{"formula": "HfZr₃Se₂S₆", "sg": "C2", "xc": "DFT-PBE", "remark": "doubtful: it includes the strain energy of another functional's geometry", "HfZr₃S₈–HfZr₃Se₈ mixing energy (C222 endmembers as reference) [meV atom⁻¹]": 11.54}